DFT results

olivine MnPO4(1 0 1) surface, outermost layer 2 O, subsurface O
functional: r²SCAN+U
out-of-plane displacement of outer oxygen atoms (positive away from the slab centre): -0.10 Å

ordered Ba0.5Sr0.5AgP(0001) surface (space group #164), outermost layer a half-occupied layer of Ba, subsurface AgP
functional: r²SCAN+rVV10
remark: The ionisation energy lies outside the usual range, so it may be wrong
out-of-plane displacement of outer barium atoms (positive away from the slab centre): -0.35 Å

Mg5In3 (space group Fmmm), (110) surface, ending in Mg5In3 over Mg5In3
functional: r²SCAN
out-of-plane displacement of outer magnesium atoms (positive away from the slab centre): 0.01 Å

L10 VRh(1 0 0) surface, outermost layer a half-occupied layer of Rh, subsurface V
functional: r²SCAN
out-of-plane displacement of outer rhodium atoms (positive away from the slab centre): -0.18 Å

Au3F8 (space group P21/c), (10-1) surface, ending in F over AuF2, F and Au
functional: r²SCAN+rVV10
out-of-plane displacement of outer fluorine atoms (positive away from the slab centre): 0.22 Å

scandium bismuth sulfide (Sc5Bi3S) (space group #193), (0001) facet, outermost layer a half-occupied layer of Sc2S, subsurface Sc3Bi3
functional: r²SCAN
out-of-plane displacement of outer scandium atoms (positive away from the slab centre): -0.21 Å
out-of-plane displacement of outer sulfur atoms (positive away from the slab centre): -0.10 Å

Ba3YScS6 (space group R-3c), (11-20) surface, ending in 2 Ba over 2 S
functional: r²SCAN+rVV10
out-of-plane displacement of outer barium atoms (positive away from the slab centre): -0.29 Å

Y5Zn4Al intermetallic (space group #123), (1 1 0) facet, outermost layer Y5Zn4Al, subsurface Y5Zn4Al
functional: r²SCAN
out-of-plane displacement of outer zinc atoms (positive away from the slab centre): -0.11 Å
out-of-plane displacement of outer aluminum atoms (positive away from the slab centre): -0.11 Å
out-of-plane displacement of outer yttrium atoms (positive away from the slab centre): -0.01 Å

copper molybdenum oxide (Cu4Mo5O17) (space group #2), (1 -1 0) facet, outermost layer O, subsurface Cu, O and 2 O
functional: r²SCAN
out-of-plane displacement of outer oxygen atoms (positive away from the slab centre): 0.04 Å

potassium thallium bromide (KTlBr4) (space group #52), (0 0 1) facet, outermost layer 2 Br, subsurface TlBr2
functional: r²SCAN+rVV10
out-of-plane displacement of outer bromine atoms (positive away from the slab centre): -0.12 Å

h-BN(0001) surface (space group #194), outermost layer BN, subsurface BN
functional: r²SCAN+rVV10
out-of-plane displacement of outer boron atoms (positive away from the slab centre): 0.02 Å
out-of-plane displacement of outer nitrogen atoms (positive away from the slab centre): 0.02 Å

yttrium palladium silicide (YPdSi2) (space group #62), (0 0 1) facet, outermost layer Si, subsurface Y
functional: r²SCAN
out-of-plane displacement of outer silicon atoms (positive away from the slab centre): 0.07 Å